MoCsSb in #176 by r2SCAN+rVV10 => average volume per atom 35.5 Å³/atom
aluminium phosphide in #10 by DFT-r2SCAN => magnetic moment 0.00 μB per atom
ordered AuIn₀.₅Al₁.₅ in #166 by DFT-r2SCAN => magnetic moment 0.00 μB per atom
Ba₃Ge₂Si₂Se in #108 by DFT-r2SCAN => average volume per atom 31.1 Å³/atom
(001) NbZrGe surface in #129 by the study of adsorption in HSE06 (starting from r2SCAN's structures) => C adsorption energy (HSE06) 2.19 eV
IrScSr₄Sb₂O₁₂ in #148 by DFT-r2SCAN => density 6.60 g/cm3, E_hull (compound itself excluded from the hull) 43 meV/atom, cohesion energy 5.36 eV/atom
Bi₃Sb₂Br₂ in #166 by r2SCAN+D4 => ΔEf -0.19 eV/atom
Hf₂ON₂ in #15 by DFT-r2SCAN => density 10.66 g/cm3, cohesion energy 7.43 eV/atom